- cubic Ba$_{2}$Ru$_{2}$O$_{7}$ (Fd$\bar{3}$m, no. 227): SevenNet-0 (machine-learned potential) (remark: without LO-TO splitting) highest optical phonon frequency at Γ 479 cm⁻¹
- rhombohedral ordered GaTe$_{0.5}$S$_{0.5}$ (R3m, no. 160), -2% uniaxial strain along [1-100]: HSE06+D3 (remark: doubtful) hole effective mass (harmonic mean over directions) 0.263 m₀
- tetragonal YPt$_{2}$Ge$_{2}$ (I4/mmm, no. 139): r²SCAN+rVV10 DOS within ~0.2 eV of E$_{F}$ 0.491 states/eV per atom
- monoclinic Zr$_{2}$N$_{2}$O (C2/m, no. 12), +2% biaxial strain in the (100) plane: r2SCAN meta-GGA longest O bond length in the first coordination shell 2.449 Å, lattice strain Δd/d$_{0}$ of the (100) planes -2.285 %
- triclinic HfZr$_{2}$S$_{5}$Te (P1, no. 1), +2% biaxial strain in the (001) plane, other dimensions held: r²SCAN+D3(BJ) hole effective mass (harmonic mean over directions) 0.822 m₀, elastic strain energy 8.815 meV atom⁻¹, average in-plane stress (σ$_{xx}$ + σ$_{yy}$)/2 (tensile > 0) 2.833 GPa
- trigonal Ca$_{6}$SO$_{2}$F$_{6}$ (P$\bar{3}$1m, no. 162): r²SCAN+D3(BJ) G$_{VRH}$ 45.99 GPa, Hill-averaged Young's modulus 117.6 GPa, elastic stiffness c11 144.8 GPa, elastic stiffness c12 64.16 GPa, elastic stiffness c13 60.76 GPa
- orthorhombic LaY$_{2}$RhPd$_{2}$In$_{3}$ (Amm2, no. 38): r2SCAN meta-GGA DOS within ~0.2 eV of E$_{F}$ 0.694 states/eV per atom
- Sr2CrTaO6 (P4/mbm), spins alternating (100) planes: r2SCAN meta-GGA mass density 6.809 g/cm3, avg. NN distance r$_{NN}$ 2.095 Å
- As5P3 (P1), P1 order with 75% unlike pairs: rVV10 formation energy from the elements 0.05 eV per atom
- AuBiO2 (C2/m): r2SCAN meta-GGA (remark: doubtful) hole effective mass (harmonic mean over directions) 1.573 m₀
- hexagonal YGaCO (P6$_{3}$mc, no. 186): DFT (PBEsol) average electron effective mass 0.62 m₀
- orthorhombic ordered W$_{0.6}$Mo$_{0.4}$ (Fmmm, no. 69), +0.75% uniaxial strain along [001]: DFT-LDA DOS within ~0.2 eV of E$_{F}$ 0.541 states/eV per atom, tension-positive uniaxial stress 2.796 GPa
- cubic TiVFeCo (F$\bar{4}$3m, no. 216), -0.8% biaxial strain in the (001) plane: MACE-MPA-0 (machine-learned potential) V/N 12.4 Å3/atom
- rhombohedral MgH$_{12}$TeO$_{9}$ (R3, no. 146): DFT (PBEsol) formation energy from the elements -1.30 eV per atom
- monoclinic VF$_{3}$ (C2/m, no. 12): HSE06+D3(BJ) (remark: doubtful: it includes the strain energy of another functional's geometry) formation energy from the elements -3.16 eV per atom [measured: VF3 (R-3c): formation enthalpy = -1297 kJ/mol (298.15 K)]
- tetragonal Ir$_{7}$Al (I4/mmm, no. 139), on the lattice of Ni7Al: HSE12 calculated E$_{g}$ 0.00 eV
- tetragonal ordered HgSe$_{0.5}$Te$_{0.5}$ (P$\bar{4}$m2, no. 115), P-4m2 order with 67% unlike pairs: Stillinger-Weber (force field) energy relative to the P$\bar{4}$m2 ordering with 33% unlike pairs -0.609 meV atom⁻¹
- C15 ZrFe$_{2}$ (Fd$\bar{3}$m, no. 227): WC DOS within ~0.2 eV of E$_{F}$ 0.935 states/eV per atom, degree of spin polarisation around E$_{F}$ -16.39 %, largest atomic spin magnetic moment 1.687 μ_B [measured: ordered moment = 1.56 μB (MgCu2 type, for Fe)]
- tetragonal Pt$_{4}$Pd$_{4}$Ga (I4/mmm, no. 139): HSE06 hybrid DFT DOS within ~0.2 eV of E$_{F}$ 0.671 states/eV per atom
- orthorhombic BaPbAsCl (Pmm2, no. 25): LDA (VWN) DOS within ~0.2 eV of E$_{F}$ 0.307 states/eV per atom
- trigonal Pb$_{3}$H$_{4}$Br$_{2}$ (P$\bar{3}$m1, no. 164): r2SCAN meta-GGA formation energy from the elements -0.07 eV per atom
- tetragonal Cs$_{2}$AgGeBr$_{5}$Cl (I4mm, no. 107), on the lattice of Cs2AgPbBr5Cl: DFT-LDA DOS within ~0.2 eV of E$_{F}$ 0.139 states/eV per atom
- orthorhombic MgSbF$_{5}$ (Immm, no. 71): r2SCAN meta-GGA (remark: doubtful) hole effective mass (harmonic mean over directions) 1.919 m₀
- SrRuFeO6 (P-31c): HLE16 largest atomic spin magnetic moment 2.866 μ_B